Calculated properties

r2SCAN+D3(BJ) run on AgGeSeS2 in C2/m, monoclinic, -1.5% (001) biaxial strain finished: unit cell dimension a = 12.93 Å, cell parameter along the b axis = 3.488 Å, lattice parameter c = 10.08 Å, calculated density = 4.736 g/cm3, average distance from each atom to its closest neighbor = 2.304 Å, min. Ag–1NN distance = 2.499 Å
HSE06 run on LiNiH3 in Pm-3m finished: formation energy from the elements = -0.28 eV/atom
mBEEF run on Sn2PtSe6 in R-3, rhombohedral finished: electron band mass = 0.53 m₀
MACE-MPA-0 (machine-learned potential) run on ordered ZnTe0.5Se0.5 in Cm, monoclinic, +2.4% (001) biaxial strain finished: strain energy = 2.915 meV/atom, avg. in-plane stress (+ = tension) = 0.590 GPa
MACE-MPA-0 (machine-learned potential) run on In5NP3As in R3m, rhombohedral finished: Voigt–Reuss–Hill shear modulus = 26.67 GPa, Hill-averaged Young's modulus = 70.88 GPa, elastic stiffness coefficient c11 = 109.2 GPa, elastic stiffness coefficient c12 = 50.16 GPa, elastic stiffness coefficient c13 = 43.87 GPa, elastic stiffness coefficient c33 = 128.2 GPa
PBEsol run on CaNiPb in P4/nmm finished: near-Fermi-level density of states (DOS, window half-width ≈ 0.2 eV) = 0.776 states/eV per atom
HSE06 run on CoTiSi in P-62m, hexagonal finished: near-Fermi-level density of states (DOS, window half-width ≈ 0.2 eV) = 0.356 states/eV per atom
WC run on HfMnH6 in R-3m, rhombohedral finished: near-Fermi-level density of states (DOS, window half-width ≈ 0.2 eV) = 0.281 states/eV per atom, spin polarisation near the Fermi level = -96.63 %, largest single-site spin moment (m_max) = 1.109 Bohr magnetons
r2SCAN run on Pb5S2Te3 in C2/m (remark: doubtful) finished: electron band mass = 0.16 m₀
SevenNet-0 (machine-learned potential) run on ZnBi2ZrO6 in R3 (remark: without LO-TO splitting) finished: maximum zone-center phonon frequency (no LO-TO splitting) = 631 cm-1
BEEF-vdW run on CdAuNi2 in P4/mmm, tetragonal, -0.5% uniaxial deformation along [100] finished: mean atomic volume = 15.1 Å³/atom
MS-B86bl run on Pb6Se3S2 in C2/m, monoclinic finished: mean atomic volume = 29.7 Å³/atom
WC run on Sn2AlYMg in P3m1, trigonal finished: calculated VBM–CBM gap = 0.00 eV
r2SCAN run on RbCdSbBr3Cl3 in P1 finished: formation energy from the elements = -1.32 eV/atom
rev-vdW-DF2 run on Ag3K2RbSb2 in R-3m, rhombohedral finished: calculated VBM–CBM gap = 1.16 eV
HSEsol run on ordered InAs0.8P0.2 in Imm2, orthorhombic finished: mean atomic volume = 27.1 Å³/atom